compound; system; theory; remark; energy relative to the mean of the two neighbouring charge states (positive if this form is never stable) [eV]
amorphous In-Ga-Zn-O (In:Ga:Zn = 1:1:2); "O vacancy with one H 3.4 Å away (charge 0; as H on metal; the missing O was bonded to 1 Ga and 3 Zn; the metals nearest to the vacant site are Zn at 1.8 Å, Ga at 1.8 Å, Zn at 2.9 Å, Zn at 3.4 Å and Zn at 3.4 Å)"; HSE06 hybrid DFT; "not checked against measurements; a learned potential made the glass; a separate and much higher structure than the next lower charge's"; 1.79